{"compound": "rhombohedral ordered Mn3Si1.5Ge0.5", "space_group": "R3m", "method": "DFT-PBEsol", "lattice parameter a [Å]": 4.912, "cell parameter along the c axis [Å]": 17.88, "volumetric mass density [g cm⁻³]": 6.488, "mean nearest-neighbour distance [Å]": 2.423, "shortest Si–neighbor distance in the first coordination shell [Å]": 2.408, "maximum distance from Si to its first-shell neighbors [Å]": 2.461}
{"compound": "rhombohedral palladium indium tin oxide (PdIn2SnO6)", "space_group": "R3", "method": "DFT-PBEsol", "volume per atom [Å³/atom]": 12.6}
{"compound": "C6H6AlIO2", "space_group": "P-1", "system": "at 1 GPa", "method": "rVV10", "remark": "doubtful", "directionally averaged hole effective mass (harmonic mean) [m_e]": 2.277}
{"compound": "orthorhombic yttrium sulfide", "space_group": "Fddd", "method": "WC", "calculated Eg^dir [eV]": 1.753, "experiment": "Y2S3 (monoclinic, P21/m): band gap = 2.58 eV"}
{"compound": "cubic Nb-Ni-Al compound NbNi4Al", "space_group": "F-43m", "method": "PET-OMat-S (machine-learned potential)", "longitudinal wave velocity of the polycrystalline aggregate [km/s]": 6.141, "polycrystalline transverse sound velocity [km/s]": 3.096, "Debye temperature ΘD from the average sound velocity [K]": 446.0}
{"compound": "trigonal ordered In0.375Ga0.625Se0.625S0.375", "space_group": "P3m1", "system": "-1.5% (0001) biaxial strain", "method": "rev-vdW-DF2", "volume per atom [Å³/atom]": 25.0}
{"compound": "trigonal ordered MoVS0.5Te3.5", "space_group": "P3m1", "system": "+1% strain applied along the [0001] axis", "method": "rev-vdW-DF2", "volume per atom [Å³/atom]": 24.4}
{"compound": "Ti6NiBi2", "space_group": "P-62m", "method": "DFT-PBEsol", "calculated band gap [eV]": 0.00}
{"compound": "monoclinic ordered GaAs0.125P0.375Sb0.5", "space_group": "C2", "method": "DFT-PBEsol", "E_form [eV per atom]": -0.22}
{"compound": "trigonal titanium manganese fluoride (Ti2MnF9)", "space_group": "P-3m1", "method": "CHGNet 0.3.0 (machine-learned potential)", "lowest optical-branch frequency at the BZ center (negative for an imaginary mode) [cm^-1]": 50.82}
{"compound": "W2Rh2CoAl5", "space_group": "P-1", "system": "P-1 order", "method": "DFT-PBEsol", "DOS within ~0.4 eV of EF [states/eV per atom]": 0.441, "ΔE relative to the C2/m configuration [meV/atom]": -1.207}
{"compound": "tetragonal lithium silver indium selenide (LiAgIn2Se4)", "space_group": "I-4", "method": "TASK", "calculated band gap [eV]": 2.03}